Computed values

band alignment in G0W0 (on r2SCAN's bands) predicts that monoclinic NaAlSi₂N₄(010) (Pc) has an ionisation energy by G0W0 at the most stable face of 6.00 eV and an electron affinity by G0W0 at the most stable face of 0.46 eV.

band alignment in G0W0 (on r2SCAN's bands) gives monoclinic PbTiSnO₆(131) (P2₁/c) (remark: about 0.3 eV less on a face of like energy) an ionisation energy by G0W0 at the most stable face of 8.72 eV and an electron affinity by G0W0 of 5.83 eV.

G0W0@r2SCAN, with the vacuum from r2SCAN gives cubic Ba₂ScSbO₆(100) (Fm3̄m) an ionisation energy by G0W0 at the most stable face of 6.25 eV and an electron affinity by G0W0 of 0.17 eV.

band alignment in G0W0 (on r2SCAN's bands) gives CsCl-type SrO(110) (remark: a learned potential puts a cut that couldn't be used 0.70 J/m² lower; the crystal distorts in a learned potential) an ionisation energy by G0W0 at the most stable face of 4.77 eV and an electron affinity by G0W0 at the most stable face of -0.29 eV. Experimentally, SrO (Fm-3m) has an electron affinity of 1 eV.

band alignment in G0W0 (on r2SCAN's bands) predicts that orthorhombic PbSn₉O₂₀(100) (Cmmm) has an ionisation energy by G0W0 at the most stable face of 9.41 eV and an electron affinity by G0W0 of 6.56 eV.

G0W0@r2SCAN, with the vacuum from r2SCAN predicts that orthorhombic BeGeN₂(010) (Pna2₁) has an ionisation energy by G0W0 at the most stable face of 7.57 eV and an electron affinity by G0W0 at the most stable face of 2.05 eV.

G0W0@r2SCAN, with the vacuum from r2SCAN gives tetragonal Li₆Ba₈Mg₂NF₂₃(101) (I4/mmm) (remark: about 1.0 eV more on a face of like energy) an ionisation energy by G0W0 at the most stable face of 4.09 eV and an electron affinity by G0W0 of -1.02 eV.

G0W0@r2SCAN, with the vacuum from r2SCAN predicts that tetragonal ZnCN₂(110) (I4̄2d) has an ionisation energy by G0W0 at the most stable face of 8.27 eV and an electron affinity by G0W0 at the most stable face of 2.64 eV.

band alignment in G0W0 (on r2SCAN's bands) gives the (100) surface of RbTaNb2O8 (P1) an ionisation energy by G0W0 at the most stable face of 7.92 eV and an electron affinity by G0W0 of 3.91 eV.

band alignment in G0W0 (on r2SCAN's bands) predicts that the (01-12) surface of HgOS (R-3m) (remark: a learned potential puts a cut that couldn't be used 0.06 J/m² lower; the crystal distorts in a learned potential) has an ionisation energy by G0W0 at the most stable face of 8.17 eV and an electron affinity by G0W0 of 4.72 eV.

band alignment in G0W0 (on r2SCAN's bands) predicts that triclinic Ca₂Y₂HfSi₃O₁₃(010) (P1̄) has an ionisation energy by G0W0 at the most stable face of 7.44 eV and an electron affinity by G0W0 at the most stable face of -0.27 eV.

band alignment in G0W0 (on r2SCAN's bands) gives monoclinic Ac₄Si₂PO₈Cl(100) (P2₁/m) an ionisation energy by G0W0 at the most stable face of 4.86 eV and an electron affinity by G0W0 of 1.21 eV.

G0W0@r2SCAN, with the vacuum from r2SCAN gives the (31-42) surface of Ba12SrO6(O2)7 (R-3) an ionisation energy by G0W0 at the most stable face of 5.08 eV and an electron affinity by G0W0 of -0.76 eV.

band alignment in G0W0 (on r2SCAN's bands) gives trigonal TiSi₂N₄(0001) (P3̄m1) an ionisation energy by G0W0 at the most stable face of 6.80 eV and an electron affinity by G0W0 of 5.11 eV.

band alignment in G0W0 (on r2SCAN's bands) predicts that a (100) slab of triclinic Hg₂(S₃)(SO₄) (P1̄) (remark: the crystal distorts in a learned potential) has an ionisation energy by G0W0 at the most stable face of 6.54 eV and an electron affinity by G0W0 of 3.93 eV.

band alignment in G0W0 (on r2SCAN's bands) predicts that tetragonal K₄Na₄Tl₃InAl₄F₂₄(001) (P4̄2m) (remark: from the mean of two faces 0.4 eV apart; about 0.9 eV less on a face of like energy) has an ionisation energy by G0W0 at the most stable face of 7.77 eV and an electron affinity by G0W0 at the most stable face of 0.47 eV.

band alignment in G0W0 (on r2SCAN's bands) gives orthorhombic SrSiO₃(100) (Cmcm) an ionisation energy by G0W0 at the most stable face of 8.24 eV and an electron affinity by G0W0 at the most stable face of 0.40 eV.

band alignment in G0W0 (on r2SCAN's bands) gives rhombohedral Sm(HCO₂)₃(112̄0) (R3m) (remark: 4f levels left out) an ionisation energy by G0W0 at the most stable face of 8.76 eV and an electron affinity by G0W0 at the most stable face of 1.06 eV.

band alignment in G0W0 (on r2SCAN's bands) gives monoclinic Sr₃GeSi₂O₉(101̄) (C2/c) an ionisation energy by G0W0 at the most stable face of 9.15 eV and an electron affinity by G0W0 at the most stable face of 1.80 eV.

G0W0@r2SCAN, with the vacuum from r2SCAN gives rhombohedral Sr₃WO₆(112̄0) (R3̄) (remark: from the mean of two faces 0.7 eV apart; about 0.3 eV less on a face of like energy) an ionisation energy by G0W0 at the most stable face of 5.94 eV and an electron affinity by G0W0 at the most stable face of 0.55 eV.

G0W0@r2SCAN, with the vacuum from r2SCAN predicts that orthorhombic Sc₃BO₆(021) (Pnma) (remark: about 2.0 eV less on a face of like energy) has an ionisation energy by G0W0 at the most stable face of 8.84 eV and an electron affinity by G0W0 at the most stable face of 1.80 eV.

band alignment in G0W0 (on r2SCAN's bands) gives monoclinic CHS₃(001) (P2₁) an ionisation energy by G0W0 at the most stable face of 6.29 eV and an electron affinity by G0W0 of 3.27 eV.

band alignment in G0W0 (on r2SCAN's bands) predicts that the (101) surface of BeCO3 (I41/acd) has an ionisation energy by G0W0 at the most stable face of 11.24 eV and an electron affinity by G0W0 at the most stable face of 1.12 eV.